DFT results

r2SCAN gives Cu₄Se₄Ti in #121 (remark: signs depend on the cell's orientation) a piezo coefficient d14 of 4.0 pC/N and a piezo coefficient d36 of 0.5 pC/N.
r2SCAN gives CsLaO₁₂P₄ in #4 (remark: signs depend on the cell's orientation) a piezo coefficient d34 of -0.5 pC/N and a piezo coefficient d36 of 5.1 pC/N.
r2SCAN predicts that sodium thioantimonite in #198 (remark: signs depend on the cell's orientation) has a piezo coefficient d14 of 11.0 pC/N.
r2SCAN gives wurtzite-kesterite copper zinc silicon sulfide (remark: signs depend on the cell's orientation) a piezo coefficient d11 of -1.7 pC/N, a piezo coefficient d12 of 1.0 pC/N, a piezo coefficient d13 of 1.2 pC/N, a piezo coefficient d15 of 0.1 pC/N, a piezo coefficient d24 of -0.4 pC/N and a piezo coefficient d26 of 2.4 pC/N.
r2SCAN gives CaP2N4 in Cc (remark: signs depend on the cell's orientation) a piezo coefficient d11 of 14.0 pC/N, a piezo coefficient d12 of -2.1 pC/N, a piezo coefficient d13 of -6.9 pC/N, a piezo coefficient d15 of -2.2 pC/N, a piezo coefficient d24 of -6.3 pC/N and a piezo coefficient d26 of -2.7 pC/N.
r²SCAN+U and HSE06 gives NiIrSbO6 in P42nm (remark: signs depend on the cell's orientation) a piezo coefficient d15 of -1.4 pC/N, a piezo coefficient d31 of -0.2 pC/N and a piezo coefficient d33 of 0.5 pC/N.
r2SCAN gives low-cristobalite AlPO4 in C2221 (remark: signs depend on the cell's orientation) a piezo coefficient d14 of -5.1 pC/N, a piezo coefficient d25 of -4.7 pC/N and a piezo coefficient d36 of -5.4 pC/N.
r²SCAN+U and HSE06 gives trirutile F₆Fe₂Li in #102 (remark: signs depend on the cell's orientation) a piezo coefficient d15 of -3.1 pC/N, a piezo coefficient d31 of -0.1 pC/N and a piezo coefficient d33 of 2.3 pC/N.
r2SCAN gives GeLi₂S₄Zn in #7 (remark: signs depend on the cell's orientation) a piezo coefficient d11 of -4.2 pC/N, a piezo coefficient d12 of 1.2 pC/N, a piezo coefficient d13 of 3.9 pC/N, a piezo coefficient d15 of -0.6 pC/N, a piezo coefficient d24 of 0.6 pC/N and a piezo coefficient d26 of 7.6 pC/N.
r²SCAN+rVV10 and r²SCAN gives AgZnGaSe3 in Cm (remark: signs depend on the cell's orientation) a piezo coefficient d31 of -0.1 pC/N, a piezo coefficient d32 of 0.3 pC/N, a piezo coefficient d33 of -0.7 pC/N and a piezo coefficient d35 of -3.6 pC/N.
r²SCAN+rVV10 and r²SCAN gives Cs₄Se₉Sn₃Sr in #146 (remark: signs depend on the cell's orientation) a piezo coefficient d11 of -2.6 pC/N, a piezo coefficient d14 of -2.9 pC/N, a piezo coefficient d15 of 0.8 pC/N, a piezo coefficient d22 of 2.2 pC/N, a piezo coefficient d31 of 1.2 pC/N and a piezo coefficient d33 of 1.5 pC/N.
r2SCAN predicts that AgCaF₆In in #102 (remark: signs depend on the cell's orientation) has a piezo coefficient d15 of -1.0 pC/N, a piezo coefficient d31 of -0.6 pC/N and a piezo coefficient d33 of 0.8 pC/N.
r²SCAN+rVV10 and r²SCAN gives Ba2SnSb2 in Cmc21 (remark: signs depend on the cell's orientation) a piezo coefficient d15 of -15.8 pC/N, a piezo coefficient d24 of -20.8 pC/N, a piezo coefficient d31 of -5.2 pC/N, a piezo coefficient d32 of -1.3 pC/N and a piezo coefficient d33 of 7.5 pC/N.
r2SCAN predicts that zirconium molybdate in #31 (remark: signs depend on the cell's orientation) has a piezo coefficient d15 of 16.5 pC/N, a piezo coefficient d24 of 1.4 pC/N, a piezo coefficient d31 of 2.8 pC/N, a piezo coefficient d32 of 0.3 pC/N and a piezo coefficient d33 of 3.6 pC/N.
r2SCAN gives bismuth triborate in #29 (remark: signs depend on the cell's orientation) a piezo coefficient d15 of -3.5 pC/N, a piezo coefficient d24 of -4.8 pC/N, a piezo coefficient d31 of -4.0 pC/N, a piezo coefficient d32 of -2.0 pC/N and a piezo coefficient d33 of -1.9 pC/N.
r²SCAN+rVV10 and r²SCAN gives BiSbTe₃ in #160 (remark: signs depend on the cell's orientation) a piezo coefficient d15 of 10.1 pC/N, a piezo coefficient d22 of 5.0 pC/N, a piezo coefficient d31 of -0.9 pC/N and a piezo coefficient d33 of 5.8 pC/N.